| crystal | symmetry | theory | computed bandgap [eV] |
|---|---|---|---|
| antifluorite Rb2S | Fm-3m | PBE0@PBE | 3.75 |
| MgNiP | F-43m | DFT (LDA) | 0.00 |